| compound | symmetry | case | theory | result |
|---|---|---|---|---|
| In₄Ga₄As₇Sb | Amm2, No. 38 | uniaxially strained by -2.4% along [100] | DFT-PBEsol | a 4.096 Å; lattice constant b 8.385 Å; c-axis lattice parameter 24.05 Å; density 5.566 g/cm³; avg. NN distance rNN 2.516 Å; shortest Ga–neighbor distance in the first coordination shell 2.469 Å |
| Ni₂GeSi | Pmn2₁, No. 31 | - | DFT-PBE | a 3.391 Å; lattice constant b 5.330 Å; c-axis lattice parameter 5.742 Å; density 6.979 g/cm³; avg. NN distance rNN 2.323 Å; shortest Ge–neighbor distance in the first coordination shell 2.367 Å |
| NaLi₃H₄ | Pmmm, No. 47 | +0.75% biaxial strain parallel to (100) | DFT-PBE | a 2.975 Å; lattice constant b 4.304 Å; c-axis lattice parameter 6.097 Å; density 1.018 g/cm³; avg. NN distance rNN 2.061 Å; shortest Li–neighbor distance in the first coordination shell 2.003 Å |
| Ta₂AsP | Imm2, No. 44 | - | DFT-PBE | a 3.378 Å; lattice constant b 3.418 Å; c-axis lattice parameter 11.59 Å; density 11.61 g/cm³; avg. NN distance rNN 2.559 Å; shortest As–neighbor distance in the first coordination shell 2.610 Å |